Calculated properties

| Crystal | Space group | Method | Result |
|---|---|---|---|
| anti-Ruddlesden-Popper Sr4P2O | I4/mmm | r2SCAN+rVV10 | electron effective mass for density of states calculations 0.36 m_e; hole DOS mass 2.19 m_e; smallest vertical gap to the next band up among states near the conduction band edge 0.76 eV; m*e along the lightest axis 0.25 m_e; electron effective mass in the heaviest direction 0.88 m_e; abs(Ec↑ − Ec↓) 0.00 eV |
| ScInTe₃ | Cmc2₁ | r2SCAN+rVV10 | electron effective mass for density of states calculations 2.21 m_e; hole DOS mass 0.64 m_e; smallest vertical gap to the next band up among states near the conduction band edge 0.00 eV; m*e along the lightest axis 0.22 m_e; abs(Ec↑ − Ec↓) 0.00 eV; vertical energy gap from the conduction band edge to the next band up 0.00 eV |
| Ca2BeN2 | I4/mmm | r2SCAN | electron effective mass for density of states calculations 0.36 m_e; hole DOS mass 2.99 m_e; smallest vertical gap to the next band up among states near the conduction band edge 1.47 eV; m*e along the lightest axis 0.28 m_e; electron effective mass in the heaviest direction 0.43 m_e; abs(Ec↑ − Ec↓) 0.00 eV |
| Bi₂MgO₅ | Pbca | r2SCAN | electron effective mass for density of states calculations 0.45 m_e; hole DOS mass 7.70 m_e; smallest vertical gap to the next band up among states near the conduction band edge 0.27 eV; m*e along the lightest axis 0.43 m_e; electron effective mass in the heaviest direction 0.51 m_e; abs(Ec↑ − Ec↓) 0.00 eV |
| HgAs₂O₆ | P3̄1m | r2SCAN | electron effective mass for density of states calculations 0.23 m_e; hole DOS mass 6.98 m_e; smallest vertical gap to the next band up among states near the conduction band edge 3.98 eV; m*e along the lightest axis 0.23 m_e; electron effective mass in the heaviest direction 0.24 m_e; abs(Ec↑ − Ec↓) 0.00 eV |
| Rb₂AlH₂F₃ | Cmmm | r2SCAN | electron effective mass for density of states calculations 1.52 m_e; hole DOS mass 3.32 m_e; smallest vertical gap to the next band up among states near the conduction band edge 2.08 eV; m*e along the lightest axis 1.00 m_e; electron effective mass in the heaviest direction 2.55 m_e; abs(Ec↑ − Ec↓) 0.00 eV |
| AgZn2InTe4 | I-42m | r2SCAN, without spin-orbit coupling, at 300 K | electron effective mass for density of states calculations 0.10 m_e; hole DOS mass 1.14 m_e |
| Sr₃P₂O₂S₆ | C2/m | a calculation of effective masses (r2SCAN on HSE06's structure, without spin-orbit coupling) | electron effective mass for density of states calculations 1.12 m_e; hole DOS mass 3.04 m_e; direction-averaged hole mass 1.38 m_e; smallest vertical gap to the next band up among states near the conduction band edge 0.73 eV; m*e along the lightest axis 0.43 m_e; electron effective mass in the heaviest direction 5.49 m_e |
| PbSi₃O₈ | P3₂21 | r2SCAN | electron effective mass for density of states calculations 1.01 m_e; hole DOS mass 9.89 m_e; smallest vertical gap to the next band up among states near the conduction band edge 0.41 eV; m*e along the lightest axis 0.87 m_e; electron effective mass in the heaviest direction 1.23 m_e; abs(Ec↑ − Ec↓) 0.00 eV |
| zircon LuVO₄ | - | a calculation of effective masses (r2SCAN on HSE06's structure, without spin-orbit coupling) | electron effective mass for density of states calculations 1.19 m_e; hole DOS mass 7.21 m_e; direction-averaged hole mass 5.64 m_e; smallest vertical gap to the next band up among states near the conduction band edge 0.51 eV; m*e along the lightest axis 0.99 m_e; electron effective mass in the heaviest direction 1.37 m_e |
| ZrMo₂O₈ | C2/c | r2SCAN+rVV10 | electron effective mass for density of states calculations 2.16 m_e; hole DOS mass 6.04 m_e; smallest vertical gap to the next band up among states near the conduction band edge 0.12 eV; m*e along the lightest axis 1.26 m_e; electron effective mass in the heaviest direction 3.32 m_e; abs(Ec↑ − Ec↓) 0.00 eV |
| PbSc₂Te₄ | Pnma | r2SCAN+rVV10 | electron effective mass for density of states calculations 0.95 m_e; hole DOS mass 0.54 m_e; smallest vertical gap to the next band up among states near the conduction band edge 0.00 eV; m*e along the lightest axis 0.59 m_e; electron effective mass in the heaviest direction 0.72 m_e; abs(Ec↑ − Ec↓) 0.00 eV |
| InSb₃Se₆ | P2₁/m | r2SCAN+rVV10 | electron effective mass for density of states calculations 0.44 m_e; hole DOS mass 0.69 m_e; smallest vertical gap to the next band up among states near the conduction band edge 0.14 eV; m*e along the lightest axis 0.16 m_e; electron effective mass in the heaviest direction 3.80 m_e; abs(Ec↑ − Ec↓) 0.00 eV |
| InAlS₃ | P6₁ | r2SCAN+rVV10 | electron effective mass for density of states calculations 1.17 m_e; hole DOS mass 8.03 m_e; smallest vertical gap to the next band up among states near the conduction band edge 0.14 eV; m*e along the lightest axis 0.75 m_e; electron effective mass in the heaviest direction 0.79 m_e; abs(Ec↑ − Ec↓) 0.00 eV |
| Cd₂TeSe | P4̄m2 | r2SCAN+rVV10 | electron effective mass for density of states calculations 0.09 m_e; hole DOS mass 1.35 m_e; smallest vertical gap to the next band up among states near the conduction band edge 2.16 eV; m*e along the lightest axis 0.10 m_e; electron effective mass in the heaviest direction 0.10 m_e; abs(Ec↑ − Ec↓) 0.00 eV |
| chalcopyrite AgGaS2 | I-42d | r2SCAN, without spin-orbit coupling, at 300 K | electron effective mass for density of states calculations 0.18 m_e; hole DOS mass 1.20 m_e |